DFT results

CoU2O6 in P321, No. 150
functional: r2SCAN+U
single-crystal elastic constant C11: 208 GPa
single-crystal elastic constant C12: 114 GPa
single-crystal elastic constant C13: 128 GPa
single-crystal elastic constant C33: 208 GPa
single-crystal elastic constant C44: 86.3 GPa
single-crystal elastic constant C14: -3.3 GPa

Y2SiO5 in Pnma, No. 62
functional: r2SCAN meta-GGA
single-crystal elastic constant C44: 110 GPa
single-crystal elastic constant C55: 80.0 GPa
single-crystal elastic constant C66: 101 GPa

CrGeON in Pmc21, No. 26
functional: r2SCAN meta-GGA
single-crystal elastic constant C11: 245 GPa
single-crystal elastic constant C12: 31.1 GPa
single-crystal elastic constant C13: 2.0 GPa
single-crystal elastic constant C22: 60.3 GPa
single-crystal elastic constant C23: -1.9 GPa
single-crystal elastic constant C33: 84.3 GPa

C7H6FNO in P21/c, No. 14
functional: r2SCAN+rVV10
single-crystal elastic constant C44: 8.0 GPa
single-crystal elastic constant C55: 4.2 GPa
single-crystal elastic constant C66: 8.0 GPa
single-crystal elastic constant C15: 0.4 GPa
single-crystal elastic constant C25: 4.7 GPa
single-crystal elastic constant C35: 3.2 GPa

Mg2In3Sn2 in P-1, No. 2
functional: r2SCAN meta-GGA
single-crystal elastic constant C45: -0.1 GPa
single-crystal elastic constant C46: 0.1 GPa
single-crystal elastic constant C56: 1.0 GPa

SrNiIrO6 in P312, No. 149
functional: r2SCAN+U
single-crystal elastic constant C11: 220 GPa
single-crystal elastic constant C12: 101 GPa
single-crystal elastic constant C13: 70.4 GPa
single-crystal elastic constant C33: 130 GPa
single-crystal elastic constant C44: 43.7 GPa
single-crystal elastic constant C15: -17.0 GPa

CuBSeS in I212121
functional: r2SCAN meta-GGA
single-crystal elastic constant C44: 79.1 GPa
single-crystal elastic constant C55: 71.9 GPa
single-crystal elastic constant C66: 82.2 GPa

CaPdPtGa5 in Imm2
functional: r2SCAN meta-GGA
single-crystal elastic constant C44: 39.0 GPa
single-crystal elastic constant C55: 32.6 GPa
single-crystal elastic constant C66: 37.0 GPa

La2IrAu in P21/m, No. 11
functional: r2SCAN meta-GGA
single-crystal elastic constant C46: -2.3 GPa

Cs2S2 in Immm, No. 71
functional: r2SCAN+rVV10
single-crystal elastic constant C11: 17.0 GPa
single-crystal elastic constant C12: 11.1 GPa
single-crystal elastic constant C13: 8.8 GPa
single-crystal elastic constant C22: 25.1 GPa
single-crystal elastic constant C23: 17.3 GPa
single-crystal elastic constant C33: 22.7 GPa

K-phase YSiO2N in C2/c, No. 15
functional: r2SCAN meta-GGA
single-crystal elastic constant C46: 4.3 GPa

Ti6C5 in C2/m, No. 12
functional: r2SCAN meta-GGA
single-crystal elastic constant C11: 432 GPa
single-crystal elastic constant C12: 94.4 GPa
single-crystal elastic constant C13: 102 GPa
single-crystal elastic constant C22: 448 GPa
single-crystal elastic constant C23: 103 GPa
single-crystal elastic constant C33: 456 GPa